Computed values

We ran PBE0-D3(BJ)//ωB97X-D3(BJ) on the electron-attachment-induced fragmentation of vapor-phase TaOF3 into TaOF2⁻ and neutral F (remark: not checked against measurements) and found that its reaction threshold energy from thermochemistry at 0 K is 4.72 eV.
We ran r2SCAN+rVV10//rev-vdW-DF2 on detachment of acac from SiH2 in SiH2OC(CH3)(CHC(CH3)(O))* on Cu(111), with both fragments remaining adsorbed (acac: acetylacetonate) (remark: not checked against measurements) and found that its ΔE_rxn (species adsorbed separately) is 0.46 eV.
When an In atom (bonded to 5 O at 2.09 to 2.41 Å) in am-InGaZnO4 (sample 6, generated by quenching, no defect introduced) is calculated with LAK on r2SCAN geometries (remark: such values missed their lab check, which had only other elements; a learned potential made the glass), the ¹¹⁵In quadrupole coupling C_Q (eQV_zz/h) is -238 MHz.
We ran HSE06 on r2SCAN geometries on a Zn atom (with a share of the trapped electrons; neighbours O at 2.00, 2.02 and 2.07 Å; nearest metal Ga at 2.38 Å; 3.23 Å from the defect) at interstitial H (charge -1; as a hydroxyl; nearest metals Ga at 2.3 Å, Zn at 2.4 Å, Ga at 2.7 Å, Ga at 2.8 Å and Zn at 2.9 Å) in amorphous gallium-zinc oxide (1:2 Ga:Zn) (remark: such values missed their lab check; a learned potential made the glass; metals trap two of the electrons, and in HSE06 such forms are almost never as stable as charge +1) and found that its C_Q(⁶⁷Zn) is -26.7 MHz and its electric-field-gradient (EFG) asymmetry η is 0.64.
When an F atom (bonded to 2 Al of the surface) of reacted PF5 (split into F4HOP (with OH from the slab, with no bond to the surface) and F (on Al)) on hydroxylated α-Al2O3(0001), with 15.3 bridging OH per nm² (coverage 0.73 per nm²) is calculated with r2SCAN ΔSCF on r2SCAN+rVV10 geometries (remark: its lab check passed, but had no case like this; other products may be lower), the binding energy Eb of the fluorine 1s level with respect to the vacuum level of the surface without adsorbates (calibrated to one measured line) is 689.50 eV.
We ran LDA on wurtzite AlN with Gd on 8.33% of the cation sites ((0001) film at +1% biaxial strain, one quasi-random Al44Gd4N48 cell, single domain) (remark: not checked against measurements) and found that its piezoelectric tensor component e33 is 2.00 C m⁻², its piezoelectric tensor component e31 is -0.66 C m⁻², its piezoelectric tensor component e15 is -0.31 C m⁻² and its e31,f piezoelectric coefficient of a substrate-clamped film is -1.45 C m⁻².
We ran ωB97M-V/SMD//B3LYP-D4 on the aqueous cleavage of the Si-Si bond of SiH2(OH)-Si(SiH3)3 (a cluster model of silicon) by water (3 further explicit waters, in pure water, direct path with no adduct) (remark: this method missed its lab check) and found that its Gibbs free energy of association of the separated reactants into the reactant complex at 25 °C is 13.8 kJ/mol, its Gibbs energy of activation Δ‡G at 25 °C for step 1 (silicon–oxygen bond formation, silicon–silicon bond cleavage and hydrogen transfer) referenced to the separated reactants is 71.5 kJ/mol, its Gibbs free energy change from the separated reactants to the bond-cleaved intermediate bearing a new group on the central atom at 25 °C is 47.4 kJ/mol and its ΔG(separated reactants → product complex) at 25 °C is -73.9 kJ/mol.
We ran scalar-relativistic r2SCAN on a neutral Nb atom interacting with a neutral Sn atom in vacuum (lowest state found, φ defined by V(r) = (Z_1Z_2e²/4πε_0r)φ(r)) (remark: not checked against measurements) and found that its screening function χ at an internuclear separation of 1.4 Å is 0.00222, its screening function χ at an internuclear separation of 1.5 Å is 0.00157, its screening function χ at an internuclear separation of 1.6 Å is 0.00109, its screening function χ at an internuclear separation of 1.8 Å is 0.000479, its screening function χ at an internuclear separation of 2 Å is 0.000123 and its screening function χ at an internuclear separation of 2.2 Å is -5.57e-05.
We ran HSE06-D3(BJ)//r2SCAN+rVV10 on the reaction Si-H* + RuCpEt(CO)2 → Si-Ru(C5H5)(CO)2* + C2H6 (RuCpEt(CO)2 = dicarbonyl(cyclopentadienyl)(ethyl)ruthenium) on Si(100)-(2×1), with one H on each dimer atom (1.18 nm² cell) (remark: r2SCAN+rVV10 missed its lab check on barriers; a lower path may exist) and found that its Ea from the adsorbed state is 1.99 eV and its apparent barrier (transition state vs. separated reactants) is 1.36 eV.
We ran LDA on zinc blende Ga0.75Sc0.25N with O on 12.5% of the anion sites and compensating vacancies on 4.17% of the cation sites (stress-free, one quasi-random Ga34Sc12N42O6 cell) (remark: not checked against measurements) and found that its unit-cell dimension a is 4.541 Å.
When a surface Hf atom (bonded to 6 O, and to O of the adsorbate; 1.3 Å below the adsorbate-free surface's top heavy atom) beside intact adsorbed MeOH on bare m-HfO2(-111) surface (surface coverage 0.76 nm⁻²) is calculated with PBEsol ΔSCF on r2SCAN+rVV10 geometries (remark: its lab check passed, but had no case like this; its calibration, in a metal, may not carry over; less sure for a transition metal in a compound), the binding energy Eb of the hafnium 4f7/2 level with respect to the vacuum level of the surface without adsorbates (calibrated to one measured line) is 21.31 eV.
We ran binary-encounter-Bethe (BEB) theory on Hartree-Fock orbitals with an ωB97M-V threshold on gaseous Si(NH2)(OMe)3 (name: aminotrimethoxysilane) (remark: not checked against measurements) and found that its total electron-impact ionization cross section Q_ion(70 eV) is 17.1 Å², its total electron-impact ionization cross section Q_ion(100 eV) is 17.2 Å², its total electron-impact ionization cross section Q_ion(200 eV) is 14.3 Å², its total electron-impact ionization cross section Q_ion(500 eV) is 8.66 Å² and its total electron-impact ionization cross section Q_ion(1000 eV) is 5.32 Å².